Simulation summary

BaSrTi2O6 (110) [perovskite (100)]/Cu3TaS4 (100) interface; r2SCAN+rVV10 with HSE06 band edges; valence offset (film less substrate) 0.22 eV; conduction offset (film less substrate) 0.68 eV
P-3m1 TiS2(0001) on P-4m2 AlInAs2(112) [zincblende (110)]; r2SCAN+rVV10 with HSE06 band edges; valence offset (film less substrate) 0.47 eV; conduction offset (film less substrate) -0.32 eV
RbYS2 (0001)/rhombohedral Al2O3 (0001) interface; r2SCAN+rVV10 with HSE06 band edges; valence offset (film less substrate) 2.53 eV; conduction offset (film less substrate) -2.45 eV
AgInTe2 (110)/AgI (110) interface; r2SCAN+rVV10 with dielectric-dependent hybrid r2SCAN band edges (remark: not checked against measurements); valence offset (film less substrate) 0.94 eV; conduction offset (film less substrate) -1.10 eV
RbYS2 (10-14)/La2SiO5 (010) interface; r2SCAN+rVV10 with HSE06 band edges; valence offset (film less substrate) 1.80 eV; conduction offset (film less substrate) -1.22 eV
ZnGeP2 (101)/BeTe (110) interface; r2SCAN+rVV10 with HSE06 band edges; valence offset (film less substrate) -0.02 eV; conduction offset (film less substrate) -0.53 eV
MgAl2O4 (111)/BaZnO2 (0001) interface; r2SCAN+rVV10 with HSE06 band edges; valence offset (film less substrate) -0.56 eV; conduction offset (film less substrate) 2.73 eV
CaCd2Sb2 (10-11)/AlSb (110) interface; r2SCAN+rVV10 with HSE06 band edges; valence offset (film less substrate) 0.38 eV; conduction offset (film less substrate) -0.59 eV
Pbcn BiVO4(010) on Pnma YScO3(110); r2SCAN+rVV10 with HSE06 band edges; valence offset (film less substrate) -0.31 eV; conduction offset (film less substrate) -3.06 eV
Fm-3m LaP(100) on F-43m LiAlGe(100); r2SCAN+rVV10 with HSE06 band edges; valence offset (film less substrate) -0.65 eV; conduction offset (film less substrate) -0.90 eV
AgInSe2 (103)/AgAlTe2 (103) interface, lattice match 3; HSE06 (remark: not checked against measurements); valence offset (film less substrate) -0.35 eV; conduction offset (film less substrate) -1.43 eV
Pnma YCrO3(100) on P3121 Te(10-10); r2SCAN+rVV10 with HSE06 band edges; valence offset (film less substrate) -1.90 eV; conduction offset (film less substrate) 2.12 eV